Calculated properties

* HfSn3S2Se6 (Pm, no. 6), iodine atom occupying a sulfur lattice site (next to 1 Hf and 2 Sn), 1 out of 4: rVV10 energy of substitution -0.3 eV
* ordered In0.4Ga0.6As0.2Sb0.8 (Imm2, no. 44): HISS calculated minimum direct energy gap 0.612 eV
* Ga2Al2BAs5(11-20) slab (R3m, no. 160), slab thickness = 7.8 Å: DFT-HSE06 calculated energy band gap 1.6 eV
* Tl2InTiCl6 (R-3, no. 148), platinum atom occupying a titanium lattice site, 1 out of 4: MS-PBEl calculated largest eigenvalue gap in the neighborhood of the Fermi level 0.411 eV, calculated occupied-unoccupied gap 0.000 eV
* ordered In0.25Ga0.75P0.75As0.25 (Pm, no. 6): PET-OMat-S (machine-learned potential) K0 67 GPa
* inverse perovskite Ba3GeO(100) slab (Pnma, no. 62), slab thickness = 3.8 Å: DFT-r2SCAN electron affinity 2.0 eV
* Rb2Cd2OSe2 (C2/m, no. 12): DD-RSH-CAM calculated largest eigenvalue gap in the neighborhood of the Fermi level 3.186 eV, calculated occupied-unoccupied gap 3.186 eV
* Fe3PtNi2, (110)-oriented slab, thickness t ≈ 7 Å (ordered-cell indices), Mn substitution at the outermost Fe sites: HISS density of electronic states g(E) within roughly 0.2 eV on either side of the Fermi level 0.295 states/eV per atom, spin polarization near the Fermi level -17.33 %, max. atomic spin moment ms 4.377 Bohr magnetons